First-principles data

Q: What does r2SCAN meta-GGA give for the (001) face of Hf3 O1 Zr1 (#2)?
A: The E_surf is 1.94 J/m2.